Calculated properties

formula & space group & theory & change in cohesive energy on going from DFT to diffusion QMC [eV atom⁻¹] \\
\hline
magnesium tetraboride (MgB$_4$) & No. 62 & diffusion Monte Carlo on cohesion (with LDA's fixed nodes, against r²SCAN) & -0.18 \\
zircon-type ScAsO4 & I41/amd & diffusion Monte Carlo on cohesion (with LDA's fixed nodes, against r²SCAN) & 0.07 \\
Na$_2$CBr & No. 71 & diffusion Monte Carlo on cohesion (with LDA's fixed nodes, against r²SCAN) & 0.07 \\
C$_5$N$_4$ & No. 161 & diffusion Monte Carlo on cohesion (with LDA's fixed nodes, against r²SCAN+rVV10) & -0.01 \\
Mg2SeBr2 & R-3m & diffusion Monte Carlo on cohesion (with LDA's fixed nodes, against r²SCAN+rVV10) & -0.10 \\
(C$_6$H$_{16}$O$_3$N$_2$)Cl$_2$·H$_2$O & No. 1 & diffusion Monte Carlo on cohesion (with LDA's fixed nodes, against r²SCAN+rVV10) & -0.01 \\
aluminum thiophosphate (AlPS$_4$) & No. 82 & diffusion Monte Carlo on cohesion (with LDA's fixed nodes, against r²SCAN) & 0.01 \\
rhombohedral boron monosulfide & - & diffusion Monte Carlo on cohesion (with LDA's fixed nodes, against r²SCAN+rVV10) & -0.25 \\
bromine pentafluoride (BrF$_5$) & No. 2 & diffusion Monte Carlo on cohesion (with LDA's fixed nodes, against r²SCAN+rVV10) & -0.30 \\
BaBe2N2 & I4/mcm & diffusion Monte Carlo on cohesion (with LDA's fixed nodes, against r²SCAN) & -0.18 \\
carbon monoxide (CO) & No. 62 & diffusion Monte Carlo on cohesion (with LDA's fixed nodes, against r²SCAN+rVV10) & 0.01 \\
CsSb & P212121 & diffusion Monte Carlo on cohesion (with LDA's fixed nodes, against r²SCAN+rVV10) & -0.14 \\
Li6MgI8 & Fm-3m & diffusion Monte Carlo on cohesion (with LDA's fixed nodes, against r²SCAN) & 0.10 \\
Sr3C3I2 & Cmcm & diffusion Monte Carlo on cohesion (with LDA's fixed nodes, against r²SCAN+rVV10) & -0.14 \\
BeB2 & F-43m & diffusion Monte Carlo on cohesion (with LDA's fixed nodes, against r²SCAN) & -0.32 \\
dicalcium silicide (Ca$_2$Si) & No. 225 & diffusion Monte Carlo on cohesion (with LDA's fixed nodes, against r²SCAN) & -0.26 \\
Cd$_4$AsPI$_2$ & No. 121 & diffusion Monte Carlo on cohesion (with LDA's fixed nodes, against r²SCAN+rVV10) & -0.15 \\
cesium cyanide (CsCN) & No. 160 & diffusion Monte Carlo on cohesion (with LDA's fixed nodes, against r²SCAN) & 0.08 \\
Sc$_2$SeS$_2$ & No. 12 & diffusion Monte Carlo on cohesion (with LDA's fixed nodes, against r²SCAN+rVV10) & -0.31 \\
Mg$_2$SbSe$_3$Br & No. 164 & diffusion Monte Carlo on cohesion (with LDA's fixed nodes, against r²SCAN+rVV10) & -0.19 \\
ScHSe & No. 187 & diffusion Monte Carlo on cohesion (with LDA's fixed nodes, against r²SCAN+rVV10) & -0.20 \\
Cs3K7BaSb4 & R3m & diffusion Monte Carlo on cohesion (with LDA's fixed nodes, against r²SCAN) & 0.00 \\
CaBe5P4 & P21/c & diffusion Monte Carlo on cohesion (with LDA's fixed nodes, against r²SCAN) & -0.31 \\
Rb4K2Zr2Se2BrClF8 & P4mm & diffusion Monte Carlo on cohesion (with LDA's fixed nodes, against r²SCAN) & 0.05 \\